Calculated properties

r2SCAN predicts that ordered W₀.₅Mo₀.₅Si₂ in P2, No. 3 (biaxial ε∥ = +1.5%, (001) plane) (remark: doubtful: it includes the strain energy of another functional's geometry) has an energy relative to the unstrained cell of 3.979 meV/atom.
PBE gives ordered Sn₀.₁₂₅Si₀.₈₇₅ in Pm, No. 6 (biaxial ε∥ = -0.5%, (001) plane) an energy relative to the unstrained cell of 0.492 meV/atom and a mean in-plane stress, positive in tension of -0.720 GPa.
PET-OMat-S (machine-learned potential) predicts that cubic perovskite AlLaO₃ (biaxial ε∥ = +1%, (001) plane) has an energy relative to the unstrained cell of 2.317 meV/atom and a mean in-plane stress, positive in tension of 3.328 GPa.
GFN1-xTB (tight binding) predicts that rock-salt NTi in Fm3̄m, No. 225 ((110) in-plane biaxial strain of +2%, no out-of-plane cell relaxation) has an energy relative to the unstrained cell of 12.63 meV/atom and a mean in-plane stress, positive in tension of 9.897 GPa.
rev-vdW-DF2 predicts that Sn3SeO6 in P-1 (+1.6% biaxial strain in the (001) plane, other dimensions held) has an energy relative to the unstrained cell of 1.505 meV/atom and a mean in-plane stress, positive in tension of 1.202 GPa.
Stillinger-Weber (force field) gives ordered Cd₀.₈Zn₀.₂Se in I4̄m2, No. 119 (uniaxially strained by -0.8% along [001]) an energy relative to the unstrained cell of 0.350 meV/atom and a uniaxial stress, positive in tension of -0.521 GPa.
PBE+D3(BJ) gives a two-dimensional crystal of I₂SSb₂Se (biaxial in-plane strain ε = +3%) an energy relative to the unstrained cell of 4.586 meV/atom and a mean in-plane stress, positive in tension of 0.766 N/m.
PET-OMat-S (machine-learned potential) gives a sheet of AsP (+0.75% biaxial strain in its plane) an energy relative to the unstrained cell of 0.942 meV/atom and a mean in-plane stress, positive in tension of 0.476 N/m.
WC gives CdZnO2 in Cm (+2.25% shear strain between [010] and [100]) an energy relative to the unstrained cell of 0.358 meV/atom and a shear stress of 0.348 GPa.
EAM (force field) predicts that L10 PtPd in P4/mmm (+0.75% biaxial strain in the (001) plane) has an energy relative to the unstrained cell of 1.052 meV/atom and a mean in-plane stress, positive in tension of 1.509 GPa.
GFN1-xTB (tight binding) gives ordered W₀.₂₅Mo₀.₇₅Se₂ in P6̄m2, No. 187 (biaxial ε∥ = +0.5%, (0001) plane) (remark: doubtful: it relaxed to a cell whose proportions differ from the given one's by over 8%) an energy relative to the unstrained cell of 0.497 meV/atom and a mean in-plane stress, positive in tension of 0.800 GPa.
PBE gives BaPbTi2O6 in P4/mmm (+2% biaxial strain in the (110) plane) an energy relative to the unstrained cell of 10.15 meV/atom and a mean in-plane stress, positive in tension of 6.253 GPa.
GFN1-xTB (tight binding) gives ordered Zr₀.₂Ti₀.₈N in I4/m, No. 87 (uniaxially strained by +2.4% along [100]) an energy relative to the unstrained cell of 5.058 meV/atom and a uniaxial stress, positive in tension of 6.658 GPa.
MACE-MPA-0 (machine-learned potential) gives Cs₂HgS₂ in Pbam, No. 55 ((010) in-plane biaxial strain of +2.4%, no out-of-plane cell relaxation) an energy relative to the unstrained cell of 3.749 meV/atom and a mean in-plane stress, positive in tension of 0.603 GPa.
PET-MAD-S 1.6 (machine-learned potential) predicts that Ga2AlN3 in Cm (-1.5% uniaxial strain along [100]) has an energy relative to the unstrained cell of 2.078 meV/atom and a uniaxial stress, positive in tension of -4.206 GPa.
PET-OMAD-S+D3(BJ) (machine-learned potential) gives a two-dimensional crystal of ordered Mo₀.₅W₀.₅S₂ (uniaxial strain εyy = +4.5%, y in-plane and ⊥ shortest lattice vector) an energy relative to the unstrained cell of 21.20 meV/atom and a uniaxial stress, positive in tension of 5.388 N/m.
SevenNet-0 (machine-learned potential) gives SnGeSi2O8 in Pm (+1% biaxial strain in the (010) plane) an energy relative to the unstrained cell of 2.268 meV/atom and a mean in-plane stress, positive in tension of 3.742 GPa.
PET-OMat-S (machine-learned potential) gives marcasite FeS₂ (uniaxially strained by +1.6% along [001]) an energy relative to the unstrained cell of 2.791 meV/atom and a uniaxial stress, positive in tension of 4.281 GPa.
MACE-MPA-0 (machine-learned potential) gives TaNbN in Cm (+0.8% biaxial strain in the (001) plane) an energy relative to the unstrained cell of 1.974 meV/atom and a mean in-plane stress, positive in tension of 2.883 GPa.
PET-MAD-S 1.6 (machine-learned potential) predicts that α-Ta2C in P-3m1 (-1% biaxial strain in the (0001) plane) has an energy relative to the unstrained cell of 4.003 meV/atom and a mean in-plane stress, positive in tension of -4.594 GPa.
GFN1-xTB (tight binding) predicts that hcp Ru (biaxial ε∥ = +1.5%, (101̄0) plane) has an energy relative to the unstrained cell of 9.621 meV/atom and a mean in-plane stress, positive in tension of 6.702 GPa.
PBE predicts that a sheet of GeSb2Se2Te2 (+2.4% biaxial strain in its plane) has an energy relative to the unstrained cell of 8.270 meV/atom and a mean in-plane stress, positive in tension of 2.468 N/m.
SevenNet-l3i5 (machine-learned potential) predicts that O₆PtSr₂Te in I4/m, No. 87 (biaxial ε∥ = +1.5%, (100) plane) has an energy relative to the unstrained cell of 3.556 meV/atom and a mean in-plane stress, positive in tension of 2.676 GPa.
GFN1-xTB (tight binding) gives GeN₄Si₂ in Imma, No. 74 (biaxial ε∥ = -0.8%, (001) plane) an energy relative to the unstrained cell of 1.683 meV/atom and a mean in-plane stress, positive in tension of -3.608 GPa.
LCBOP (force field) predicts that a two-dimensional crystal of C (biaxial in-plane strain ε = -0.8%) has an energy relative to the unstrained cell of 4.372 meV/atom and a mean in-plane stress, positive in tension of -3.425 N/m.
CHGNet 0.3.0 (machine-learned potential) predicts that ordered Ge₀.₅Si₀.₅O₂ in Pmn2₁, No. 31 (+3% [001]/[100] shear strain) has an energy relative to the unstrained cell of 3.386 meV/atom and a shear stress of 4.124 GPa.
rev-vdW-DF2 predicts that ordered Mg₀.₅Zn₀.₅Cl₂ in P4̄m2, No. 115 (+2% strain along [110], no Poisson relaxation) has an energy relative to the unstrained cell of 0.444 meV/atom and a uniaxial stress, positive in tension of 0.610 GPa.
PBE gives LaO₆TaTi in Pna2₁, No. 33 (biaxial ε∥ = -1.5%, (001) plane) an energy relative to the unstrained cell of 6.137 meV/atom and a mean in-plane stress, positive in tension of -4.865 GPa.
MACE-MPA-0 (machine-learned potential) gives Cd₃Ga₂O₆ in R3m, No. 160 (uniaxially strained by +1.5% along [112̄0]) an energy relative to the unstrained cell of 0.368 meV/atom and a uniaxial stress, positive in tension of 0.556 GPa.
SevenNet-0 (machine-learned potential) predicts that CuZr in Pm3̄m, No. 221 (biaxial ε∥ = -1.5%, (111) plane) has an energy relative to the unstrained cell of 3.781 meV/atom and a mean in-plane stress, positive in tension of -2.325 GPa.
CHGNet 0.3.0 (machine-learned potential) predicts that ordered Ge₀.₀₆₂₅Si₀.₉₃₇₅ in Amm2, No. 38 (biaxial ε∥ = +0.5%, (010) plane) has an energy relative to the unstrained cell of 0.307 meV/atom and a mean in-plane stress, positive in tension of 0.509 GPa.
PBE predicts that ordered Hf₀.₇₅Zr₀.₂₅O₂ in I4̄2m, No. 121 (biaxial ε∥ = -1.5%, (100) plane) (remark: doubtful) has an energy relative to the unstrained cell of 6.849 meV/atom.